Relaxed structures from a DFT study of the reaction Ge-Ge + CH3OH → Ge-OCH3 + H-Ge of one molecule with one Ge-Ge bond in amorphous GeSe

They can include metastable forms, forms that only their symmetry keeps from distorting, and reference structures, such as a clean host or a free molecule. Many lattices were held, and may come from another functional. Learned potentials proposed many of the starting structures, and made any amorphous part.

A cell of the film with the gas or its products, at a minimum along the reaction's path (1 C, 52 Ge, 4 H, 1 O and 52 Se atoms), relaxed in r2SCAN+rVV10:
110
Lattice="14.1155 0.3093 -0.1191 0.3107 13.9028 0.3472 -0.1155 0.3459 13.9422" pbc="T T T"
Se 10.923 13.778 0.317
Ge 12.866 8.302 0.397
Ge 9.496 7.186 0.49
Ge 10.965 2.145 0.667
Se 4.201 5.172 0.799
Se 11.621 6.23 0.834
Se 0.428 10.849 0.819
Se 6.705 0.756 0.956
Se 0.834 7.16 1.33
Ge 5.402 11.532 1.339
Ge 13.248 2.186 1.613
Ge 7.216 3.675 1.742
Se 7.598 6.191 1.721
Se 9.369 9.264 1.688
Ge 3.867 9.642 2.028
Se 0.171 3.919 2.248
Ge 11.651 9.508 2.212
Ge 1.848 13.348 2.159
Se 2.9 1.574 2.318
Ge 1.438 9.264 2.327
Ge 9.692 12.692 2.281
Ge 9.437 2.731 2.434
Ge 6.823 12.86 3.015
Se 11.762 11.651 3.206
Se 4.736 7.746 3.264
Se 13.559 0.672 3.454
Ge 5.504 3.079 3.488
Ge 4.745 0.615 3.654
Se 9.639 0.693 3.65
Se 10.663 4.314 3.697
Se 3.29 11.879 3.83
Se 12.414 8.129 4.158
Se 3.787 4.543 4.307
Ge 2.31 2.631 4.493
Se 7.395 10.068 4.537
Ge 0.448 9.001 4.624
Se 7.302 3.631 4.977
Ge 13.942 2.536 5.08
Ge 5.577 8.648 5.298
Ge 11.323 2.824 5.52
Se 9.275 7.056 5.58
Ge 10.815 9.392 5.75
Se 14.145 11.336 5.657
Ge 7.679 1.077 5.758
Se 1.757 7.44 5.811
Se 3.792 1.168 5.937
Ge 2.316 11.673 5.973
Ge 6.967 6.885 6.496
Ge 7.631 10.874 6.744
Ge 3.909 9.936 6.761
Ge 6.059 4.527 6.885
Se 0.024 0.408 7.014
Se 12.173 4.83 6.953
Se 9.333 12.585 6.995
Se 9.502 2.204 7.222
Se 5.493 11.696 7.383
Se 1.992 4.532 7.575
Ge 10.136 6.02 7.622
H 4.449 7.087 7.639
Se 12.365 9.106 7.7
Ge 2.725 13.506 7.706
Ge 0.365 6.533 7.759
Ge 8.395 4.236 7.932
Se 6.342 0.682 8.117
Ge 8.665 9.488 8.527
C 4.304 6.801 8.689
H 3.293 6.426 8.799
Se 7.301 7.546 8.823
H 4.997 6.006 8.973
Ge 10.664 8.063 8.993
Ge 13.767 1.733 9.143
Ge 3.016 9.509 9.163
Ge 8.377 13.101 9.182
Ge 12.116 3.726 9.362
H 5.422 8.184 9.498
Se 0.949 11.071 9.463
Ge 5.445 2.635 9.629
O 4.464 7.919 9.566
Ge 1.771 4.017 9.845
Se 1.605 7.705 10.093
Ge 11.737 12.381 10.08
Se 1.877 1.7 10.157
Se 7.638 4.017 10.24
Se 8.106 11 10.315
Se 13.763 5.17 10.497
Se 9.983 14.236 10.507
Se 4.336 10.982 10.594
Se 13.434 13.944 11.059
Se 3.706 4.685 11.161
Ge 0.376 9.418 11.23
Ge 2.318 12.483 11.189
Se 5.521 0.808 11.299
Ge 10.989 7.065 11.292
Ge 12.22 9.194 11.925
Ge 8.586 2.754 12.117
Se 8.772 7.777 12.161
Ge 5.508 9.393 12.225
Se 11.392 11.37 12.328
Se 10.669 3.807 12.63
Ge 8.564 14.103 12.79
Ge 1.776 10.653 12.881
Se 6.7 3.922 13.305
Ge 4.601 1.517 13.426
Ge 3.138 3.794 13.375
Ge 6.022 6.424 13.47
Se 3.435 8.992 13.613
Se 0.183 1.552 13.703
Ge 0.588 4.035 13.695
Se 6.749 10.962 13.684
Se 3.648 13.268 14.102

A cell of the film with the gas or its products, at a minimum along the reaction's path (1 C, 52 Ge, 4 H, 1 O and 52 Se atoms), relaxed in r2SCAN+rVV10:
110
Lattice="14.1155 0.3093 -0.1191 0.3107 13.9028 0.3472 -0.1155 0.3459 13.9422" pbc="T T T"
Se 11.051 13.798 0.439
Ge 9.513 7.073 0.547
Ge 12.824 8.265 0.532
Ge 11.004 2.172 0.796
Se 4.217 5.095 0.852
Se 6.689 0.763 1.036
Se 11.646 6.167 0.961
Se 0.379 10.858 1.015
Se 0.882 7.175 1.254
Ge 5.416 11.568 1.334
Se 9.368 9.267 1.522
Ge 13.282 2.271 1.77
Ge 7.169 3.571 1.869
Se 7.699 6.099 1.871
Ge 3.934 9.63 1.975
Ge 1.812 13.472 2.033
Se 3.015 1.534 2.265
Ge 11.588 9.467 2.31
Se 0.335 3.981 2.381
Ge 1.478 9.226 2.375
Ge 9.771 12.715 2.368
Ge 9.439 2.708 2.557
Se 4.964 7.753 3.076
Ge 6.774 12.901 3.097
Se 11.777 11.579 3.326
Se 13.627 0.64 3.512
Ge 5.472 2.779 3.638
Se 9.796 0.667 3.749
Se 10.748 4.264 3.809
Se 3.172 11.929 3.878
Ge 2.095 2.883 4.166
Se 12.316 8.05 4.227
Ge 4.672 14.047 4.178
Se 3.953 4.484 4.368
Se 7.849 10.028 4.484
Ge 0.427 8.762 4.585
Ge 5.994 8.585 5.042
Se 7.311 3.403 5.105
Se 1.609 6.879 5.324
Ge 13.993 2.257 5.385
Ge 11.441 2.83 5.628
Se 9.416 7.001 5.698
Ge 7.808 0.926 5.817
Se 3.566 1.02 5.978
Ge 10.88 9.323 5.964
Se 0.2 10.659 5.992
Ge 2.462 11.437 6.106
Ge 7.074 6.797 6.489
Ge 4.438 9.9 6.466
Ge 7.881 10.776 6.745
H 4.401 7.074 6.942
Ge 6.134 4.468 6.971
Se 12.3 4.837 7.057
Se 5.749 11.772 7.124
Se 9.579 12.436 7.172
Se 9.664 2.108 7.275
Ge 0.588 6.29 7.536
Se 14.347 14.276 7.456
Se 2.261 4.458 7.56
Ge 10.204 5.944 7.736
H 2.889 7.474 7.73
Ge 2.739 13.332 7.835
C 3.974 7.523 7.851
Se 12.379 8.922 7.91
H 2.266 9.911 7.882
Ge 8.502 4.138 7.968
O 4.389 8.877 8.035
Se 6.434 0.605 8.151
Ge 8.547 9.291 8.628
H 4.28 6.938 8.723
Se 7.059 7.447 8.831
Ge 10.6 7.961 9.144
Ge 13.85 1.698 9.215
Ge 8.43 12.985 9.252
Ge 2.625 9.801 9.373
Ge 12.275 3.721 9.457
Ge 5.624 2.573 9.65
Ge 1.942 3.977 9.834
Se 0.511 11.03 9.892
Se 2.013 1.645 10.131
Ge 11.848 12.458 10.179
Se 7.771 3.955 10.293
Se 2.009 7.78 10.437
Se 8.049 10.886 10.366
Se 13.976 5.147 10.538
Se 4.159 11.238 10.479
Se 9.941 14.184 10.621
Se 3.877 4.674 11.099
Se 13.345 14.159 11.284
Se 5.672 0.774 11.358
Ge 11.023 6.948 11.391
Ge 2.002 12.557 11.393
Ge 0.378 9.216 11.555
Ge 12.166 9.089 12.083
Ge 5.416 9.538 12.051
Ge 8.668 2.745 12.227
Se 8.758 7.523 12.217
Se 11.548 11.355 12.388
Se 10.762 3.788 12.721
Ge 8.611 14.098 12.916
Ge 1.666 10.664 13.057
Ge 3.226 3.798 13.307
Ge 4.663 1.529 13.427
Se 6.795 3.954 13.377
Ge 6.081 6.439 13.65
Se 3.461 9.065 13.621
Se 6.689 11.044 13.574
Ge 0.665 4.076 13.719
Se 0.184 1.615 13.81
Se 3.66 13.308 14.07

A cell of the film after the reaction (1 C, 52 Ge, 4 H, 1 O and 52 Se atoms), relaxed in r2SCAN+rVV10:
110
Lattice="14.1155 0.3093 -0.1191 0.3107 13.9028 0.3472 -0.1155 0.3459 13.9422" pbc="T T T"
Se 11.041 13.794 0.434
Ge 9.503 7.072 0.546
Ge 12.821 8.254 0.535
Ge 11.008 2.167 0.794
Se 4.211 5.097 0.853
Se 6.688 0.77 1.028
Se 11.633 6.166 0.978
Se 0.379 10.851 1.012
Se 0.876 7.165 1.271
Ge 5.416 11.564 1.312
Se 9.358 9.264 1.527
Ge 13.288 2.254 1.771
Ge 7.167 3.555 1.863
Se 7.687 6.095 1.866
Ge 3.933 9.632 1.97
Ge 1.832 13.444 2.061
Se 3.018 1.531 2.263
Ge 11.581 9.466 2.304
Se 0.333 3.967 2.39
Ge 1.479 9.223 2.374
Ge 9.761 12.714 2.365
Ge 9.439 2.704 2.551
Se 4.95 7.755 3.092
Ge 6.791 12.887 3.07
Se 11.76 11.576 3.329
Se 13.628 0.633 3.522
Ge 5.475 2.799 3.642
Se 9.78 0.664 3.747
Ge 4.428 0.207 3.829
Se 10.729 4.263 3.812
Se 3.233 11.925 3.876
Ge 2.098 2.862 4.167
Se 12.322 8.055 4.224
Se 3.934 4.484 4.361
Se 7.842 10.034 4.491
Ge 0.428 8.78 4.589
Se 7.304 3.415 5.115
Ge 5.993 8.584 5.052
Ge 13.994 2.276 5.37
Se 1.609 6.913 5.365
Ge 11.428 2.814 5.619
Se 9.418 7.001 5.697
Ge 7.792 0.936 5.836
Se 3.592 1.04 5.982
Ge 10.879 9.324 5.956
Se 0.198 10.699 5.965
Ge 2.47 11.455 6.088
Ge 7.082 6.804 6.502
Ge 4.43 9.9 6.471
Ge 7.891 10.781 6.752
Ge 6.134 4.482 6.983
H 4.441 7.074 6.974
Se 12.298 4.824 7.054
Se 5.753 11.755 7.156
Se 9.584 12.451 7.167
Se 9.646 2.115 7.283
Se 2.242 4.446 7.556
Ge 0.564 6.284 7.56
Se 0.266 13.992 7.566
Ge 10.212 5.944 7.734
H 2.903 7.404 7.742
Ge 2.766 13.341 7.825
C 3.981 7.501 7.876
Se 12.391 8.928 7.898
H 2.226 9.945 7.86
Ge 8.499 4.149 7.978
O 4.333 8.876 8.059
Se 6.435 0.602 8.163
Ge 8.573 9.302 8.632
H 4.304 6.934 8.753
Se 7.063 7.477 8.835
Ge 10.619 7.96 9.14
Ge 13.864 1.703 9.213
Ge 2.647 9.776 9.331
Ge 8.448 12.994 9.257
Ge 12.275 3.714 9.459
Ge 5.613 2.583 9.652
Ge 1.943 3.974 9.833
Se 0.491 11.009 9.88
Se 2.022 1.643 10.142
Ge 11.872 12.44 10.178
Se 7.764 3.965 10.3
Se 1.992 7.769 10.408
Se 8.071 10.894 10.369
Se 13.977 5.141 10.539
Se 4.136 11.231 10.471
Se 9.962 14.189 10.625
Se 3.874 4.68 11.098
Se 13.356 14.158 11.281
Se 5.661 0.78 11.353
Ge 11.024 6.943 11.392
Ge 1.944 12.557 11.364
Ge 0.379 9.209 11.543
Ge 5.397 9.531 12.027
Ge 12.174 9.078 12.086
Ge 8.663 2.747 12.227
Se 8.758 7.524 12.214
Se 11.552 11.344 12.387
Se 10.757 3.79 12.725
Ge 8.618 14.099 12.903
Ge 1.659 10.665 13.045
Ge 3.221 3.801 13.306
Ge 4.654 1.529 13.423
Se 6.785 3.954 13.375
Se 6.678 11.036 13.546
Ge 6.071 6.441 13.648
Se 3.452 9.064 13.61
Ge 0.659 4.066 13.725
Se 0.194 1.602 13.818
Se 3.656 13.306 14.067

A cell of the film with the gas or its products, at a minimum along the reaction's path (1 C, 52 Ge, 4 H, 1 O and 52 Se atoms), relaxed in r2SCAN+rVV10:
110
Lattice="14.0916 0.0484 0.2731 0.0524 14.2498 0.4409 0.2779 0.4466 14.1601" pbc="T T T"
Se 3.072 1.451 0.28
Ge 3.494 6.858 0.526
Ge 0.953 6.495 0.644
Ge 0.93 2.417 0.782
Se 8.797 13.628 0.833
Ge 8.207 3.386 1.032
Se 2.217 10.801 1.299
Se 11.601 3.41 1.552
Ge 8.971 1.153 1.898
Ge 3.524 8.922 2.053
Ge 4.752 1.552 2.261
Ge 8.76 11.702 2.363
Se 3.81 5.251 2.492
Ge 6.185 6.396 2.509
Se 5.751 9.763 2.487
Se 4.745 13.317 2.606
Ge 13.352 6.63 2.776
Se 12.851 8.951 2.831
Ge 11.145 1.525 2.997
Se 0.849 13.171 3.018
Se 0.726 2.657 3.132
Se 9.096 8.016 3.198
Se 7.554 4.317 3.265
Ge 11.684 4.908 3.373
Ge 13.433 0.687 3.651
Ge 6.817 12.853 3.656
Se 7.534 0.836 3.868
Se 10.581 12.559 3.888
Ge 9.441 5.786 3.957
Se 2.52 8.452 4.269
Se 0.4 5.977 4.587
Ge 5.968 9.323 4.827
Ge 3.448 6.11 4.912
Se 3.37 0.722 5.004
Se 5.955 6.804 4.98
Ge 12.25 8.953 5.15
Se 10.512 2.165 5.213
Ge 8.46 9.269 5.177
Ge 12.957 3.963 5.334
Ge 1.553 13.276 5.295
Ge 10.49 10.71 5.41
Se 14.026 10.408 5.927
Se 13.65 0.226 5.988
Ge 3.809 9.638 6.023
Se 6.464 12.164 5.967
Ge 9.317 14.187 6.058
Ge 9.229 5.82 6.4
Ge 1.999 2.17 6.638
Ge 13.244 7.243 6.785
Ge 2.767 11.765 6.871
Ge 4.61 13.446 6.973
Se 11.553 5.333 7.051
Se 8.966 8.054 7.167
Se 7.434 0.741 7.641
Se 4.006 3.506 7.554
Ge 7.772 4.1 7.577
Se 10.747 11.645 7.607
Se 4.218 8.265 7.876
Ge 13.039 10.934 8.026
Ge 2.127 6.858 8.213
Se 1.997 0.422 8.504
Se 13.673 3.157 8.636
Ge 5.039 0.3 8.746
Se 11.028 0.401 8.659
Ge 1.21 11.266 8.775
Ge 9.657 3.899 9.256
H 13.466 5.377 9.259
Se 6.713 5.664 9.254
Se 12.637 8.949 9.298
Ge 0.971 8.822 9.354
Ge 8.792 0.486 9.491
Ge 11.614 2.496 9.609
Ge 3.171 3.788 9.733
Se 5.247 12.072 9.665
O 13.718 6.12 9.844
Ge 1.199 2.171 9.904
Ge 8.819 9.653 10.226
Se 10.421 5.912 10.331
Se 3.128 6.035 10.379
Ge 8.354 7.104 10.496
H 0.479 4.662 10.851
Se 8.537 2.469 11.002
C 13.898 5.576 11.139
Se 4.671 2.623 11.227
Ge 0.996 12.026 11.17
Ge 6.674 4.159 11.334
Se 8.82 12.848 11.362
H 0.282 6.3 11.474
H 12.951 5.263 11.598
Ge 6.587 12.003 11.572
Ge 1.236 9.586 11.721
Se 6.905 9.673 11.829
Se 13.074 13.255 11.884
Ge 13.823 1.187 12.012
Se 11.824 2.422 11.972
Se 3.576 9.54 12.228
Se 10.42 9.753 12.236
Se 2.643 13.355 12.223
Ge 11.925 7.736 12.367
Se 7.656 6.633 12.858
Ge 9.684 5.091 13.26
Ge 3.679 11.627 13.447
Ge 4.467 3.965 13.517
Se 1.095 4.793 13.592
Se 5.815 12.669 13.725
Se 14 8.709 13.817
Ge 8.774 8.753 13.927
Se 6.515 2.612 14.313
Se 13.982 1.066 14.405
Se 10.806 6.969 14.5

A cell of the film after the reaction (1 C, 52 Ge, 4 H, 1 O and 52 Se atoms), relaxed in r2SCAN+rVV10:
110
Lattice="14.0916 0.0484 0.2731 0.0524 14.2498 0.4409 0.2779 0.4466 14.1601" pbc="T T T"
Se 2.907 1.446 0.187
Se 13.512 0.414 0.345
Ge 0.849 6.348 0.521
Ge 0.704 2.327 0.63
Ge 3.385 6.772 0.562
Se 8.545 13.563 0.952
Ge 8.073 3.347 1.057
Se 2.077 10.797 1.363
Se 11.414 3.325 1.579
Ge 8.775 1.108 1.981
Ge 3.345 8.866 2.054
Ge 4.522 1.565 2.24
Se 5.673 9.585 2.243
Ge 6.071 6.317 2.523
Ge 8.535 11.668 2.524
Se 3.694 5.241 2.569
Ge 13.283 6.559 2.676
Se 4.55 13.32 2.719
Se 12.821 8.891 2.775
Se 0.575 2.696 2.978
Ge 10.973 1.478 3.065
Se 9.074 7.938 3.144
Se 0.829 13.258 3.157
Se 7.502 4.27 3.321
Ge 11.625 4.856 3.363
Ge 13.312 0.738 3.676
Ge 6.613 12.873 3.807
Se 10.48 12.514 3.888
Se 7.377 0.835 3.995
Ge 9.405 5.735 3.956
Se 2.489 8.561 4.354
Se 0.407 5.93 4.457
Ge 5.951 9.226 4.585
Ge 3.307 6.196 4.996
Se 5.876 6.812 5
Ge 12.297 8.943 5.113
Ge 8.432 9.226 5.093
Se 3.283 0.996 5.221
Se 10.384 2.184 5.282
Ge 12.938 3.964 5.332
Ge 10.466 10.641 5.375
Ge 1.475 13.551 5.423
Ge 3.974 10.073 5.813
Se 13.976 10.523 5.881
Se 13.545 0.453 6.046
Se 6.198 12.215 6.124
Ge 9.22 14.202 6.158
Ge 9.3 5.77 6.408
Ge 13.348 7.213 6.692
Ge 1.995 2.482 6.941
Ge 2.628 11.962 6.901
Se 11.635 5.363 7.085
Se 8.895 8.006 7.102
Ge 4.465 13.618 7.161
Se 4.163 3.732 7.524
Ge 7.834 3.998 7.476
Se 10.668 11.486 7.62
Se 7.365 0.69 7.671
Se 4.571 9.052 7.871
Ge 2.793 7.385 8.049
Ge 12.974 10.868 8
Se 2.078 0.628 8.723
Ge 1.064 11.405 8.789
Ge 5.01 0.362 8.96
Se 13.406 3.017 8.971
Se 6.755 5.58 9.12
Se 12.785 8.79 9.234
Ge 1.127 8.946 9.226
Se 10.955 14.436 9.159
Ge 9.519 3.722 9.306
O 1.61 4.526 9.385
Ge 8.674 0.341 9.537
H 14.203 5.98 9.497
Ge 3.396 4.62 9.562
Ge 11.377 2.251 9.768
Se 5.112 12.126 9.791
C 0.698 5.434 10.008
Ge 0.689 1.799 10.239
Ge 8.735 9.578 10.181
Se 10.379 5.733 10.343
Se 3.785 6.787 10.305
Ge 8.339 7.014 10.441
H 1.225 6.186 10.607
H 14.101 4.928 10.926
Se 8.256 2.369 10.992
H 1.485 2.754 11.149
Se 4.289 2.999 11.15
Ge 6.524 4.176 11.269
Ge 0.819 11.907 11.255
Se 8.713 12.753 11.447
Ge 1.297 9.494 11.657
Ge 6.481 11.948 11.669
Se 6.908 9.628 11.892
Se 10.522 9.434 12.025
Ge 13.334 0.704 12.147
Se 11.394 2.024 12.139
Ge 12.065 7.405 12.219
Se 12.749 12.705 12.202
Se 3.578 9.549 12.34
Se 2.407 13.327 12.289
Se 7.621 6.568 12.813
Ge 9.58 4.94 13.199
Se 0.782 4.702 13.394
Ge 3.534 11.651 13.521
Ge 4.222 4.055 13.57
Se 13.987 8.598 13.687
Se 5.676 12.674 13.787
Ge 8.939 8.598 13.851
Se 6.305 2.678 14.308
Se 10.872 6.776 14.355

A cell of the film after the reaction (1 C, 52 Ge, 4 H, 1 O and 52 Se atoms), relaxed in r2SCAN+rVV10:
110
Lattice="14.0916 0.0484 0.2731 0.0524 14.2498 0.4409 0.2779 0.4466 14.1601" pbc="T T T"
Se 13.545 0.58 0.3
Se 2.917 1.422 0.341
Se 6.07 2.136 0.284
Se 10.537 6.356 0.472
Ge 3.357 6.683 0.735
Ge 0.763 2.371 0.809
Ge 0.823 6.253 0.86
Se 8.636 13.531 0.98
Ge 8.071 3.339 1.156
Se 2.142 10.766 1.399
Se 11.411 3.359 1.693
Ge 8.799 1.085 2.01
Ge 3.417 8.852 2.141
Ge 4.545 1.526 2.359
Se 5.641 9.701 2.605
Ge 8.587 11.653 2.567
Se 3.721 5.147 2.717
Ge 6.056 6.329 2.673
Se 4.572 13.285 2.721
Ge 13.243 6.47 2.993
Se 12.784 8.81 3.008
Ge 10.983 1.448 3.083
Se 0.572 2.569 3.168
Se 0.652 13.03 3.176
Se 7.45 4.266 3.405
Se 8.998 7.988 3.364
Ge 11.534 4.798 3.562
Ge 13.266 0.605 3.722
Ge 6.627 12.82 3.8
Se 7.385 0.787 4.005
Ge 9.316 5.751 4.104
Se 10.407 12.55 4.103
Se 2.402 8.411 4.381
Se 0.287 5.84 4.803
Ge 5.84 9.282 4.954
Se 3.163 0.618 5.114
Ge 3.338 6.095 5.109
Se 5.85 6.771 5.144
Se 10.359 2.072 5.3
Ge 12.154 8.855 5.324
Ge 8.344 9.25 5.342
Ge 12.786 3.815 5.519
Ge 1.331 13.192 5.471
Ge 10.408 10.655 5.602
Ge 3.66 9.612 6.14
Se 6.281 12.146 6.11
Se 13.955 10.258 6.16
Ge 9.171 14.113 6.153
Ge 9.043 5.794 6.537
Se 13.492 14.466 6.517
Ge 1.835 2.182 6.665
Ge 13.096 7.096 6.963
Ge 2.588 11.714 7.079
Ge 4.422 13.415 7.131
Se 11.359 5.231 7.172
Se 8.85 8.026 7.328
Se 3.999 3.314 7.494
Se 7.228 0.77 7.835
Ge 7.607 4.127 7.81
Se 10.715 11.599 7.806
Se 4.067 8.224 7.998
Ge 12.941 10.772 8.246
Ge 2.005 6.81 8.267
Se 1.656 0.457 8.512
Se 10.849 0.71 8.666
Se 13.631 3.664 9.003
Ge 1.079 11.123 9.039
Ge 4.984 14.471 9.344
Ge 9.548 4.029 9.429
Se 6.578 5.744 9.46
Se 12.567 8.78 9.548
Ge 8.666 0.663 9.644
Ge 0.896 8.704 9.606
Ge 11.566 2.74 9.741
Ge 3.178 3.613 9.67
Se 5.284 11.999 9.795
Ge 1.113 2.265 9.955
Se 2.942 5.804 10.375
Se 10.293 6.033 10.498
Ge 8.828 9.716 10.47
Ge 8.215 7.206 10.696
Se 8.449 2.606 11.204
Ge 0.779 12.291 11.219
Se 4.651 2.536 11.262
Ge 6.518 4.229 11.509
Se 8.777 13.025 11.511
Se 12.943 13.705 11.46
Ge 6.564 12.127 11.741
Ge 1.539 8.605 11.998
Ge 13.723 1.393 12.083
Se 11.751 2.661 12.105
H 2.148 7.191 12.189
Se 7.05 9.865 12.196
Se 10.565 9.466 12.349
Se 2.549 13.465 12.259
Se 3.693 9.594 12.4
Ge 12.062 7.383 12.522
O 0.285 11.065 12.46
Se 7.563 6.723 13.073
Ge 9.501 5.07 13.359
Ge 4.35 3.909 13.533
Ge 3.518 11.692 13.509
Se 0.777 4.723 13.598
H 12.607 11.763 13.644
Se 5.625 12.811 13.822
C 13.672 11.654 13.871
Se 14.016 8.462 14.029
Ge 8.941 8.697 14.151
H 14.087 12.625 14.165
H 13.806 10.964 14.704

A cell of the film with the gas or its products, at a minimum along the reaction's path (1 C, 52 Ge, 4 H, 1 O and 52 Se atoms), relaxed in r2SCAN+rVV10:
110
Lattice="14.0916 0.0484 0.2731 0.0524 14.2498 0.4409 0.2779 0.4466 14.1601" pbc="T T T"
Se 5.997 2.412 0.334
Se 13.527 0.794 0.371
Se 2.835 1.74 0.389
Ge 0.775 6.638 0.699
Ge 3.313 7.03 0.652
Ge 0.654 2.684 0.791
Se 8.491 13.821 1.012
Ge 8.017 3.604 1.161
H 10.823 10.803 1.217
O 12.322 12.27 1.329
Se 2.047 11.031 1.361
Se 11.36 3.596 1.672
H 12.909 11.697 1.848
Ge 8.732 1.36 2.04
Ge 3.315 9.129 2.148
Ge 4.458 1.815 2.42
Se 3.629 5.46 2.63
Ge 6.001 6.616 2.639
Se 5.546 9.968 2.588
Ge 8.45 11.93 2.59
Se 4.477 13.575 2.779
Ge 13.194 6.765 2.874
Se 12.666 9.087 2.967
Ge 10.937 1.695 3.09
Se 0.493 2.89 3.16
Se 0.736 13.403 3.156
Se 8.899 8.228 3.336
Se 7.382 4.54 3.394
Ge 11.501 5.079 3.508
Ge 13.241 0.889 3.71
Ge 6.542 13.125 3.844
Se 7.326 1.081 4.045
Ge 9.268 5.998 4.089
Se 10.309 12.796 4.096
Se 2.32 8.682 4.39
Se 0.227 6.144 4.703
Ge 5.773 9.518 4.927
Ge 3.236 6.344 5.037
Se 5.758 7.023 5.111
Se 3.156 1.01 5.243
Se 10.347 2.316 5.316
Ge 12.072 9.134 5.293
Ge 8.261 9.477 5.322
Ge 1.373 13.561 5.447
Ge 12.768 4.125 5.473
Ge 10.296 10.9 5.582
Se 13.835 10.619 6.035
Se 13.422 0.479 6.062
Ge 3.626 9.887 6.126
Se 6.235 12.424 6.143
Ge 9.132 14.348 6.152
Ge 9.029 6.006 6.534
Ge 1.706 2.514 6.804
Ge 13.064 7.39 6.911
Ge 2.57 12.01 6.991
Se 11.355 5.51 7.182
Ge 4.392 13.699 7.188
Se 8.761 8.24 7.301
Se 3.754 3.788 7.734
Ge 7.561 4.319 7.781
Se 10.585 11.831 7.784
Se 7.24 0.948 7.895
Se 4.061 8.535 8.007
Ge 12.871 11.095 8.152
Ge 2.01 7.09 8.282
Se 1.582 0.758 8.611
Se 10.905 0.786 8.73
Ge 1.036 11.473 8.886
Ge 4.926 0.466 8.984
Se 13.52 3.897 9.142
Ge 9.48 4.161 9.436
Se 12.517 9.077 9.416
Se 6.499 5.911 9.462
Ge 0.854 9.033 9.465
Ge 8.698 0.775 9.679
Ge 11.493 2.852 9.784
Se 5.264 12.247 9.839
Ge 2.956 4.022 9.926
Ge 0.979 2.487 10.109
Ge 8.623 9.868 10.364
Se 10.231 6.186 10.479
Se 2.691 6.266 10.552
Ge 8.149 7.355 10.673
Se 8.378 2.746 11.204
Ge 0.844 12.253 11.267
Se 4.512 2.892 11.384
Ge 6.505 4.42 11.53
Se 8.785 13.138 11.554
Ge 1.133 9.809 11.831
Ge 6.551 12.296 11.783
Se 12.931 13.518 11.851
Se 11.601 2.603 12.144
Ge 13.627 1.414 12.151
Se 10.438 9.693 12.181
Se 6.911 9.997 12.172
Se 3.482 9.786 12.313
Se 2.505 13.591 12.275
Ge 12.025 7.681 12.445
Se 7.539 6.909 13.064
Ge 9.513 5.28 13.359
Se 0.704 5.027 13.533
Ge 3.542 11.877 13.524
Ge 4.283 4.223 13.651
Se 13.9 8.919 13.934
Se 5.642 12.983 13.878
H 12.257 11.266 14.017
Ge 8.888 8.948 14.054
H 11.061 12.568 14.17
Se 10.805 7.084 14.564
C 11.716 11.898 14.731

A cell of the film with the gas or its products, at a minimum along the reaction's path (1 C, 52 Ge, 4 H, 1 O and 52 Se atoms), relaxed in r2SCAN+rVV10:
110
Lattice="14.0916 0.0484 0.2731 0.0524 14.2498 0.4409 0.2779 0.4466 14.1601" pbc="T T T"
Se 6.016 2.439 0.347
Se 13.535 0.799 0.368
Se 2.853 1.736 0.41
Ge 0.816 6.621 0.69
Ge 3.35 7.04 0.666
Ge 0.678 2.678 0.822
O 10.528 10.078 1.037
Se 8.514 13.83 1.031
Ge 8.051 3.636 1.162
Se 2.072 11.055 1.343
H 11.572 11.857 1.325
Se 11.366 3.623 1.699
H 11.089 9.616 1.705
Ge 8.745 1.383 2.05
Ge 3.325 9.149 2.153
Ge 4.483 1.83 2.437
Se 3.662 5.482 2.647
Ge 6.038 6.632 2.648
Se 5.567 9.975 2.571
Ge 8.431 11.934 2.611
Se 4.488 13.59 2.81
Ge 13.24 6.753 2.87
Se 12.885 9.123 3.011
Ge 10.94 1.726 3.123
Se 0.506 2.909 3.183
Se 0.737 13.427 3.171
Se 8.934 8.231 3.329
Se 7.415 4.556 3.411
Ge 11.519 5.102 3.535
Ge 13.25 0.917 3.739
Ge 6.558 13.158 3.874
Se 10.354 12.792 4.041
Se 7.331 1.124 4.054
Ge 9.29 6.012 4.113
Se 2.356 8.71 4.418
Se 0.284 6.132 4.687
Ge 5.81 9.535 4.91
Ge 3.268 6.369 5.05
Se 5.797 7.052 5.122
Se 3.181 1.063 5.26
Se 10.348 2.366 5.346
Ge 12.154 9.172 5.312
Ge 8.305 9.514 5.302
Ge 12.791 4.154 5.501
Ge 1.405 13.607 5.455
Ge 10.352 10.926 5.553
Se 13.88 10.696 6.039
Se 13.456 0.516 6.089
Ge 3.679 9.931 6.134
Se 6.263 12.465 6.175
Ge 9.119 14.403 6.189
Ge 9.06 6.053 6.559
Ge 1.731 2.567 6.823
Ge 13.145 7.414 6.912
Ge 2.604 12.056 6.997
Se 11.401 5.579 7.201
Ge 4.42 13.749 7.203
Se 8.783 8.294 7.296
Se 3.773 3.835 7.764
Ge 7.564 4.381 7.804
Se 10.617 11.854 7.766
Se 7.319 1.02 7.869
Se 4.129 8.595 8.023
Ge 12.903 11.141 8.154
Ge 2.081 7.138 8.277
Se 1.609 0.808 8.628
Se 10.986 0.827 8.726
Ge 1.066 11.529 8.893
Ge 4.995 0.517 8.982
Se 13.545 3.971 9.188
Se 12.586 9.071 9.347
Ge 0.919 9.083 9.442
Ge 9.482 4.198 9.453
Se 6.498 5.963 9.496
Ge 8.776 0.817 9.668
Ge 11.515 2.907 9.785
Se 5.317 12.307 9.84
Ge 2.971 4.067 9.958
Ge 0.995 2.53 10.129
Ge 8.6 9.895 10.39
Se 10.213 6.235 10.49
Se 2.691 6.314 10.568
Ge 8.121 7.402 10.754
Se 8.394 2.765 11.194
Ge 0.879 12.279 11.285
Se 4.517 2.941 11.411
Se 8.831 13.181 11.534
Ge 6.535 4.475 11.568
Ge 1.207 9.832 11.819
Ge 6.597 12.352 11.792
Se 12.945 13.51 11.934
Se 10.595 9.72 12.046
Se 11.603 2.629 12.147
Ge 13.629 1.445 12.15
Ge 12.118 7.666 12.334
Se 3.56 9.833 12.293
Se 7.021 10.099 12.291
Se 2.54 13.627 12.275
Se 7.523 6.944 13.1
Ge 9.476 5.344 13.311
Se 0.728 5.002 13.537
Ge 3.592 11.917 13.522
Ge 4.281 4.237 13.684
Se 13.961 8.895 13.889
Se 5.667 13.065 13.876
H 10.873 12.185 13.996
Ge 9.293 9.139 14.137
H 12.421 11.308 14.106
Se 10.923 7.077 14.481
C 11.543 11.645 14.664
